DFT results

compound & symmetry & method & Zr 4d orbital occupancy per atom & Zr 4d-band center vs. EF (occupied states) [eV] & Ru 4d orbital occupancy per atom & Ru 4d-band center vs. EF (occupied states) [eV] & Ga 4s orbital occupancy per atom & Ga 4s-band center vs. EF (occupied states) [eV] \\
\hline
tetragonal Zr5Ru4Ga & P4/mmm, no. 123 & r²SCAN & 2.9 & -2.94 & 7.4 & -2.95 & 1.1 & -7.21 \\